DFT results

Crystal & Space group & Case & Method & Remark & Result & experiment \\
\hline
magnesium tungstate & Cmcm & - & GGA-PBEsol & - & ΔEf -2.43 eV per atom & MgWO4 (P2/c): formation enthalpy = -345.2 kcal/mol (298 K) \\
SrPbSSe & P4/mmm & - & HSE & - & ΔEf -1.42 eV per atom & - \\
Hf2Pt2ZnHg & P-1 & - & r²SCAN & - & electronic density of states near the Fermi level (within about 0.4 eV) 0.376 states/eV per atom; highest Γ-point phonon frequency of the simulation cell 200.4 cm^-1 & - \\
MnFe2Co3 & P4/mmm & -2.4% biaxial strain in the (110) plane & HSE & - & calculated VBM–CBM gap 0.00 eV & - \\
Ti6ZnSi & P-6m2 & - & GGA-PBEsol & - & lowest Γ-point phonon frequency excluding acoustic modes (imaginary reported as negative) 136.5 cm^-1 & - \\
ordered ZnSe0.5Te0.5 & P-4m2 & - & r²SCAN & - & cell parameter a 4.173 Å; length of lattice vector c 5.874 Å; calculated density 5.477 g/cm3; mean NN distance 2.522 Å; d_min(Te–first shell) 2.614 Å; d_max from Te to its first coordination shell 2.614 Å & - \\
HfSnO4 & C2/c & +0.75% biaxial strain in the (100) plane & r²SCAN & - & εs 21.3 & - \\
CrB-type ZrNi & - & - & GGA-PBEsol & without LO-TO splitting & top zone-centre optical mode 223 cm^-1 & - \\
K2C4N4IBr & C2/m & - & GGA-PBEsol & - & elastic-constant Debye temperature TD 138.7 K & - \\
Ti3SeS5 & R3 & - & rev-vdW-DF2 & - & calculated VBM–CBM gap 0.00 eV & - \\
Mg5PdAl & P4/mmm & on the lattice of Mg5PdIn & BLYP & - & electronic density of states near the Fermi level (within about 0.2 eV) 0.361 states/eV per atom & - \\
Sr2BaIn & P4mm & - & AM05 & doubtful: it relaxed to a cell whose proportions differ from the given one's by over 8% & calculated VBM–CBM gap 0.00 eV & - \\